{"formula": "scandium rhodium boride (Sc2Rh6B)", "sg": "Fm-3m", "xc": "r2SCAN meta-GGA", "e-ph coupling constant": 0.283, "electronic MFP λe (T = 300 K) [nm]": 8.770}
{"formula": "Ru-Ir compound RuIr3", "sg": "Pmmm", "xc": "DFT (PBEsol)", "e-ph coupling constant": 0.441, "electronic MFP λe (T = 300 K) [nm]": 7.690}
{"formula": "Mo-Rh-Pt compound Mo4RhPt3", "sg": "Amm2", "xc": "r2SCAN meta-GGA", "e-ph coupling constant": 0.363, "electronic MFP λe (T = 300 K) [nm]": 8.168}
{"formula": "ordered W0.5Mo0.5", "sg": "P2_1/m", "xc": "DFT (PBEsol)", "e-ph coupling constant": 0.340, "electronic MFP λe (T = 300 K) [nm]": 14.78}
{"formula": "ordered YIn1.5Al1.5", "sg": "Pmmm", "xc": "r2SCAN meta-GGA", "e-ph coupling constant": 0.387, "electronic MFP λe (T = 300 K) [nm]": 11.28}
{"formula": "HfMo2NbN4", "sg": "Pmm2", "xc": "r2SCAN meta-GGA", "e-ph coupling constant": 0.348, "electronic MFP λe (T = 300 K) [nm]": 4.720}
{"formula": "Zr-Au-Cu-In compound ZrAuCuIn", "sg": "F-43m", "case": "in the ZrIrCuIn lattice", "xc": "r2SCAN meta-GGA", "e-ph coupling constant": 0.492, "electronic MFP λe (T = 300 K) [nm]": 5.653}
{"formula": "scandium aluminum germanide (ScAlGe)", "sg": "Cmcm", "xc": "r2SCAN meta-GGA", "e-ph coupling constant": 0.334, "electronic MFP λe (T = 300 K) [nm]": 11.11}